First-principles data

compound	space group	system	theory	valence band maximum below the vacuum level [eV]
AgCrTe2 (silver chromium telluride)	#166	(11-20) facet, 7.9 Å thick	r2SCAN+rVV10	5.11